First-principles data

| Crystal | Symmetry | System | Theory | Remark | Result |
|---|---|---|---|---|---|
| monoclinic HfO2 | P21/c | C on O's site next to Si on Hf's site, charge -2, on the O site with 4 Hf at 2.14 to 2.25 Å, atom: Hf with 6 O at 2.05 to 2.27 Å and 1 C at 2.27 Å, 2.3 Å from the defect | r2SCAN ΔSCF | such values missed their lab check, which had only other elements; the frozen core may make Hf's shifts 10 to 20% too large | Hf 4f binding energy shift with respect to the pristine bulk -1.27 eV; initial-state component of the hafnium 4f XPS chemical shift, referenced to the defect-free host -1.01 eV; final-state term of the Hf 4f CLS (referenced to the defect-free bulk) -0.26 eV |
| clean Ru(0001) | - | reaction CoCp(CO)2 → C7H4CoO2* + H* (by C-H scission; CoCp(CO)2 = dicarbonyl(cyclopentadienyl)cobalt), cell footprint 1.01 nm², gas pressure set to 10 Pa | transition-state theory on rev-vdW-DF2//r2SCAN+rVV10 | this method missed its lab check on sticking probabilities; a lower path may exist; with estimated vibrations | lg(k/s⁻¹) for the reaction starting from the adsorbed state, 250 °C 8.0 |
| La,Y-codoped polar orthorhombic (Pca2_1) HfO$_2$ with La on 6.25% and Y on 6.25% of the cation sites and compensating vacancies on 3.12% of the O sites | - | stress-free, single Hf$_{28}$La$_2$Y$_2$O$_{62}$ special quasirandom structure, lowest-barrier path found without constraints for polarization reversal in 32 formula units | LDA | not checked against measurements | energy barrier to polarisation reversal, ΔE$_b$ 5.8 meV per formula unit |
| clean Cu(111) | - | ordered monolayer of the alcohol C4H10O (R-OH → RO* + ½ H2, R = butyl) | rev-vdW-DF2 | this kind of calculation missed its lab check | most stable coverage by energy per molecule (among 3.64, 4.55 and 5.21) 3.64 molecules/nm² |
| beta-silicon nitride | - | O$_{\mathrm{N}}$–v$_{\mathrm{N}}$ pair, charge -1, spin 1/2, on the N site with 3 Si at a mean 1.73 Å and the N site with 3 Si at a mean 1.74 Å, about Cs symmetry, nucleus: Si with 4 N at 1.72 to 1.75 Å, 3.14 Å from the atom with the most spin, mean of 2 alike | r2SCAN on HSE06 geometries | - | integrated spin magnetization in the atom's Voronoi volume 0.003 electrons |
| PH* → H* + P* on the Si-terminated (011) facet of RhSi (MnP structure type, axes b < a < c) | - | - | harmonic transition-state theory on RPBE//rev-vdW-DF2 | - | log10 of the forward rate coefficient in s⁻¹ at 200 °C 7.7; log10 of the forward rate coefficient in s⁻¹ at 300 °C 8.7; log10 of the forward rate coefficient in s⁻¹ at 400 °C 9.3; base-10 logarithm of the per-site reverse rate constant in s⁻¹ at 300 °C and unit coverages 6.5 |
| amorphous InGaZnO4 | - | In atom (neighbours O at 2.05, 2.07, 2.21 and 2.25 Å; H at 1.84 Å; nearest metal In at 3.08 Å; 1.84 Å from the defect) at an O vacancy holding one H (charge +1; as H on metal; the missing O was bonded to 2 In and 1 Zn; nearest metals In at 2.0 Å, In at 2.2 Å, Zn at 2.6 Å, Ga at 3.4 Å and Ga at 3.6 Å) | HSE06 on r2SCAN geometries | such values missed their lab check, which had only other elements; a learned potential made the glass; includes a lasting rearrangement of the glass | nuclear quadrupole interaction constant C_Q(¹¹⁵In) -240 MHz; asymmetry parameter of the nuclear quadrupole interaction 0.74 |
| gaseous AlCl(OSiMe3) | - | name: chloro(trimethylsiloxo)aluminium | ωB97X-D3(BJ) | - | d(Al–Cl) 2.116 Å; d(Al–O) 1.678 Å; angle between the Al–Cl and Al–O bonds 118 ° |
| short-circuited MoN(0001)/Hf$_{0.5}$Zr$_{0.5}$O$_2$(001)/MoN(0001) capacitor with a polar Pca2_1 film and N-terminated electrodes | - | 8-cation-layer film, cation-ordered, MoN electrodes (NiAs structure) strained to the film's lattice, monodomain, sharp interfaces, polarization referenced to the cubic fluorite phase | self-consistent HSE06 on r2SCAN+rVV10 geometries | not checked against measurements; the electrode is strained by up to 8.1%; an electrode reconstructed; a hybrid is unreliable in the metal | out-of-plane electric field E$_{film}$ (negative if opposed to the polarization P) 2.3 MV/cm |
| amorphous indium gallium oxide with an atomic In:Ga ratio of 3:1 | - | In atom (bonded to 5 O; to 6 O without the defect; 2.97 Å from the defect) at an O vacancy holding one H (charge +1; as H on metal; the missing O was bonded to 4 In; nearest metals In at 2.1 Å, In at 2.2 Å, In at 2.3 Å, In at 3.0 Å and Ga at 3.3 Å) | r²SCAN | not checked against measurements; a learned potential made the glass; without the cell's charged background, about 0.2 eV higher per unit of positive charge; with the core hole its sign may differ | initial-state indium 1s core-electron binding energy minus its mean value in the film without defects 0.10 eV; initial-state ΔBE(In 1s) vs. the same atom without the defect 0.15 eV |
| diamond cubic silicon | No. 227 | As$_{\mathrm{Si}}$–C$_{\mathrm{i}}$ pair, energetically preferred configuration in each charge state | HSE06 | - | acceptor level (0/-) above E$_v$ 0.79 eV; pressure coefficient of the (0/-1) transition level relative to the valence band maximum -12 meV/GPa; pressure coefficient of the (0/-1) transition level relative to the conduction band, as depth below the CBM -6 meV/GPa |
| Pt single atom on pristine 1T-phase ZrS$_2$ monolayer, free-standing | - | - | rev-vdW-DF2 on r2SCAN+rVV10 geometries | not checked against measurements; may not be converged | out-of-plane migration barrier through the layer from the landing site 2.09 eV |